Calculated properties

Q: What does r2SCAN give for an O atom (bonded to 3 Ga; to 4 Ga without the defect; 2.17 Å from the defect) at an O vacancy (charge 0; the missing O was bonded to 3 Ga; nearest metals Ga at 1.5 Å, Ga at 1.6 Å, Ga at 2.2 Å, Ga at 3.4 Å and Ga at 3.5 Å) in am-Ga<sub>2</sub>O<sub>3</sub> (remark: not checked against measurements; a learned potential made the glass; with the core hole its sign may differ)?
A: The O 1s XPS binding energy shift (initial-state approximation) referenced to the mean of all O sites in the defect-free film is -0.38 eV and the defect-induced initial-state shift in the O 1s binding energy of the same atom is 0.02 eV.

Task: estimate the r2SCAN result for an O atom (neighbours Zn at 1.92 Å (which has 4 O), Zn at 1.96 Å (4 O), In at 2.27 Å (5 O), In at 2.27 Å (6 O); 2.49 Å from the defect) at an O vacancy (charge +2; the missing O was bonded to 2 In and 1 Zn; nearest metals In at 2.2 Å, Zn at 2.5 Å, Ga at 2.9 Å, In at 3.4 Å and Zn at 3.5 Å) in a-InGaZnO<sub>4</sub> cooled at a rate of 3 × 10¹² K/s (remark: not checked against measurements; a learned potential made the glass; without the cell's charged background, about 0.2 eV higher per unit of positive charge; with the core hole its sign may differ).
Answer: O 1s XPS binding energy shift (initial-state approximation) referenced to the mean of all O sites in the defect-free film 0.57 eV and defect-induced initial-state shift in the O 1s binding energy of the same atom 0.88 eV

Q: What does r2SCAN give for an O atom (bonded to 2 In, 1 Ga and 1 Zn; to 1 In, 1 Ga and 1 Zn without the defect; 3.10 Å from the defect) at an O vacancy (charge 0; the missing O was bonded to 2 In and 1 Ga; nearest metals In at 1.5 Å, In at 1.6 Å, Ga at 2.9 Å, Ga at 3.1 Å and In at 3.4 Å) in amorphous In-Ga-Zn oxide (In:Ga:Zn = 3:1:2) (remark: not checked against measurements; a learned potential made the glass; it may ionize in a larger cell; includes a lasting rearrangement of the glass; with the core hole its sign may differ)?
A: The O 1s XPS binding energy shift (initial-state approximation) referenced to the mean of all O sites in the defect-free film is 0.06 eV and the defect-induced initial-state shift in the O 1s binding energy of the same atom is 0.31 eV.

Q: What does r2SCAN give for an O atom (bonded to 2 Ga and 1 Zn; 3.60 Å from the defect) at interstitial H (charge +1; as a hydroxyl; nearest metals Ga at 2.4 Å, Ga at 2.4 Å, Ga at 2.9 Å, Ga at 3.1 Å and Ga at 3.7 Å) in a-GaZnO (Ga:Zn = 1:1) (remark: not checked against measurements; a learned potential made the glass; without the cell's charged background, about 0.2 eV higher per unit of positive charge; with the core hole its sign may differ)?
A: The O 1s XPS binding energy shift (initial-state approximation) referenced to the mean of all O sites in the defect-free film is 0.32 eV and the defect-induced initial-state shift in the O 1s binding energy of the same atom is 0.10 eV.

Task: estimate the r2SCAN result for an O atom (bonded to 2 In and 1 Ga; 3.47 Å from the defect) at an O vacancy holding one H (charge +1; as H on metal; the missing O was bonded to 3 In; nearest metals In at 2.1 Å, In at 2.2 Å, In at 2.4 Å, In at 3.1 Å and In at 3.2 Å) in amorphous InGaZnO_x (In/Ga/Zn molar ratio 4/2/3) (remark: not checked against measurements; a learned potential made the glass; without the cell's charged background, about 0.2 eV higher per unit of positive charge; with the core hole its sign may differ).
Answer: O 1s XPS binding energy shift (initial-state approximation) referenced to the mean of all O sites in the defect-free film 0.29 eV and defect-induced initial-state shift in the O 1s binding energy of the same atom 0.14 eV

Task: estimate the r2SCAN result for an O atom (bonded to 3 In; 1.48 Å from the defect) at an O vacancy holding one H (charge +1; as H on metal; the missing O was bonded to 3 In; nearest metals In at 1.6 Å, In at 2.2 Å, In at 2.4 Å, In at 3.1 Å and In at 3.8 Å) in am-In<sub>2</sub>O<sub>3</sub> (remark: not checked against measurements; a learned potential made the glass; includes a lasting rearrangement of the glass; without the cell's charged background, about 0.2 eV higher per unit of positive charge; with the core hole its sign may differ).
Answer: O 1s XPS binding energy shift (initial-state approximation) referenced to the mean of all O sites in the defect-free film 0.08 eV and defect-induced initial-state shift in the O 1s binding energy of the same atom 0.30 eV

Q: What does r2SCAN give for an O atom (bonded to 1 In and 3 Zn; 3.78 Å from the defect) at interstitial H (charge -1; as a hydroxyl; nearest metals Zn at 2.3 Å, In at 2.6 Å, Ga at 2.7 Å, In at 2.8 Å and Ga at 2.8 Å) in amorphous InGaZnO_x (In/Ga/Zn molar ratio 1/1/4) (remark: not checked against measurements; a learned potential made the glass; it may ionize in a larger cell; metals trap two of the electrons, and in HSE06 such forms are almost never as stable as charge +1; without the cell's charged background, about 0.2 eV higher per unit of positive charge; with the core hole its sign may differ)?
A: The O 1s XPS binding energy shift (initial-state approximation) referenced to the mean of all O sites in the defect-free film is -0.13 eV and the defect-induced initial-state shift in the O 1s binding energy of the same atom is 0.00 eV.

Task: estimate the r2SCAN result for an O atom (bonded to 3 In; 3.70 Å from the defect) at an O vacancy holding one H (charge -1; as H on metal; the missing O was bonded to 2 In, 1 Ga and 1 Zn; nearest metals Ga at 2.0 Å, In at 2.2 Å, In at 2.2 Å, Zn at 2.3 Å and In at 3.4 Å) in amorphous InGaZnO_x (In/Ga/Zn molar ratio 5/1/3) (remark: not checked against measurements; a learned potential made the glass; it may ionize in a larger cell; metals trap two of the electrons, and in HSE06 such forms are almost never as stable as charge +1; without the cell's charged background, about 0.2 eV higher per unit of positive charge; with the core hole its sign may differ).
Answer: O 1s XPS binding energy shift (initial-state approximation) referenced to the mean of all O sites in the defect-free film -0.77 eV and defect-induced initial-state shift in the O 1s binding energy of the same atom 0.04 eV

Q: What does r2SCAN give for an O atom (bonded to 3 In and 1 Zn; 3.13 Å from the defect) (the higher in shift of 2 such) at an O vacancy (charge 0; the missing O was bonded to 2 In and 3 Zn; nearest metals Zn at 1.7 Å, In at 2.0 Å, Zn at 2.2 Å, Zn at 2.6 Å and In at 2.6 Å) in a-InZnO (In:Zn = 1:1) (remark: not checked against measurements; a learned potential made the glass; with the core hole its sign may differ)?
A: The O 1s XPS binding energy shift (initial-state approximation) referenced to the mean of all O sites in the defect-free film is 0.34 eV and the defect-induced initial-state shift in the O 1s binding energy of the same atom is -0.11 eV.

Task: estimate the r2SCAN result for an O atom (bonded to 4 In; 2.93 Å from the defect) at an O vacancy holding one H (charge +1; as H on metal; the missing O was bonded to 4 In; nearest metals In at 2.2 Å, In at 2.2 Å, In at 2.3 Å, In at 2.3 Å and In at 3.4 Å) in amorphous InGaZnO_x (In/Ga/Zn molar ratio 10/1/1) (remark: not checked against measurements; a learned potential made the glass; without the cell's charged background, about 0.2 eV higher per unit of positive charge; with the core hole its sign may differ).
Answer: O 1s XPS binding energy shift (initial-state approximation) referenced to the mean of all O sites in the defect-free film 0.35 eV and defect-induced initial-state shift in the O 1s binding energy of the same atom 0.08 eV

Q: What does r2SCAN give for an O atom (bonded to 1 In and 3 Zn; 3.78 Å from the defect) at an O vacancy holding one H (charge +1; as H on metal; the missing O was bonded to 3 In and 1 Zn; nearest metals Zn at 2.0 Å, In at 2.1 Å, In at 2.2 Å, In at 2.7 Å and Zn at 2.8 Å) in a-InZnO (In:Zn = 1:3) (remark: not checked against measurements; a learned potential made the glass; without the cell's charged background, about 0.2 eV higher per unit of positive charge; with the core hole its sign may differ)?
A: The O 1s XPS binding energy shift (initial-state approximation) referenced to the mean of all O sites in the defect-free film is 0.30 eV and the defect-induced initial-state shift in the O 1s binding energy of the same atom is 0.12 eV.

Q: What does r2SCAN give for an O atom (bonded to 3 Ga; 3.36 Å from the defect) at interstitial H (charge +1; as a hydroxyl; nearest metals Ga at 2.4 Å, Ga at 2.6 Å, Ga at 2.6 Å, Ga at 2.8 Å and Ga at 3.4 Å) in a-GaZnO (Ga:Zn = 5:1) (remark: not checked against measurements; a learned potential made the glass; includes a lasting rearrangement of the glass; without the cell's charged background, about 0.2 eV higher per unit of positive charge; with the core hole its sign may differ)?
A: The O 1s XPS binding energy shift (initial-state approximation) referenced to the mean of all O sites in the defect-free film is -0.17 eV and the defect-induced initial-state shift in the O 1s binding energy of the same atom is 0.05 eV.

Q: What does r2SCAN give for an O atom (bonded to 1 In and 2 Ga; 2.66 Å from the defect) at interstitial H (charge +1; as a hydroxyl; nearest metals In at 2.3 Å, Ga at 2.6 Å, In at 2.6 Å, In at 2.7 Å and Ga at 2.9 Å) in amorphous In-Ga-Zn oxide (In:Ga:Zn = 2:2:1) (remark: not checked against measurements; a learned potential made the glass; without the cell's charged background, about 0.2 eV higher per unit of positive charge; with the core hole its sign may differ)?
A: The O 1s XPS binding energy shift (initial-state approximation) referenced to the mean of all O sites in the defect-free film is 0.01 eV and the defect-induced initial-state shift in the O 1s binding energy of the same atom is -0.13 eV.

Q: What does r2SCAN give for an O atom (bonded to 3 In; 3.40 Å from the defect) at interstitial H (charge -1; as a hydroxyl; nearest metals Ga at 2.5 Å, Ga at 2.6 Å, In at 2.7 Å, In at 2.7 Å and In at 2.8 Å) in amorphous InGaZnO_x (In/Ga/Zn molar ratio 2/1/1) (remark: not checked against measurements; a learned potential made the glass; metals trap two of the electrons, and in HSE06 such forms are almost never as stable as charge +1; includes a lasting rearrangement of the glass; without the cell's charged background, about 0.2 eV higher per unit of positive charge; with the core hole its sign may differ)?
A: The O 1s XPS binding energy shift (initial-state approximation) referenced to the mean of all O sites in the defect-free film is -0.62 eV and the defect-induced initial-state shift in the O 1s binding energy of the same atom is -0.36 eV.

Q: What does r2SCAN give for an O atom (bonded to 1 In and 2 Zn; 2.78 Å from the defect) at interstitial H (charge -1; as H on metal; nearest metals In at 1.8 Å, In at 1.9 Å, Zn at 2.2 Å, Zn at 2.9 Å and Zn at 3.2 Å) in amorphous In-Ga-Zn oxide (In:Ga:Zn = 1:1:2) (remark: not checked against measurements; a learned potential made the glass; usually not the lowest form at this charge; includes a lasting rearrangement of the glass; without the cell's charged background, about 0.2 eV higher per unit of positive charge; with the core hole its sign may differ)?
A: The O 1s XPS binding energy shift (initial-state approximation) referenced to the mean of all O sites in the defect-free film is -0.41 eV and the defect-induced initial-state shift in the O 1s binding energy of the same atom is -0.20 eV.

Task: estimate the r2SCAN result for an O atom (bonded to 3 Ga and 1 Zn; 3.27 Å from the defect) at interstitial H (charge -1; as a hydroxyl; nearest metals Zn at 2.3 Å, Ga at 2.4 Å, Ga at 2.4 Å, In at 2.8 Å and In at 3.2 Å) in amorphous In-Ga-Zn oxide (In:Ga:Zn = 1:3:2) (remark: not checked against measurements; a learned potential made the glass; metals trap two of the electrons, and in HSE06 such forms are almost never as stable as charge +1; includes a lasting rearrangement of the glass; without the cell's charged background, about 0.2 eV higher per unit of positive charge; with the core hole its sign may differ).
Answer: O 1s XPS binding energy shift (initial-state approximation) referenced to the mean of all O sites in the defect-free film 0.87 eV and defect-induced initial-state shift in the O 1s binding energy of the same atom 0.03 eV